amorphous Ta2O5 on SiGe3 was studied in dielectric-dependent PBE0 (remark: a learned potential made the glass; this method failed its lab check), where its theoretical band gap of the dielectric equals 5.679 eV.

amorphous Ge0.7Ti0.3O2 on 4H-SiC was studied in dielectric-dependent PBE0 (remark: a learned potential made the glass), where its theoretical band gap of the dielectric equals 6.812 eV.

Within dielectric-dependent PBE0, a-Si0.8Ge0.2O1.71N0.19 in contact with 4H-SiC (remark: a learned potential made the glass) is found to have a theoretical band gap of the dielectric of 7.502 eV.

Within dielectric-dependent PBE0, a-LuScO3 in contact with 4H-SiC (remark: a learned potential made the glass) is found to have a theoretical band gap of the dielectric of 5.806 eV.

a-La0.8Ti0.2O1.6 in contact with GaN was studied in dielectric-dependent PBE0 (remark: a learned potential made the glass), where its theoretical band gap of the dielectric equals 5.455 eV.

a-Ti0.7Ba0.3O1.7 in contact with 4H-SiC was studied in dielectric-dependent PBE0 (remark: a learned potential made the glass), where its theoretical band gap of the dielectric equals 5.392 eV.

a-Be0.8Ti0.2O1.2 in contact with MoS2 monolayer was studied in dielectric-dependent PBE0 (remark: a learned potential made the glass; this method failed its lab check), where its theoretical band gap of the dielectric equals 6.124 eV.

amorphous Ga0.7Al0.3O1.5 on Ge was studied in dielectric-dependent PBE0 (remark: a learned potential made the glass; this method failed its lab check), where its theoretical band gap of the dielectric equals 5.377 eV.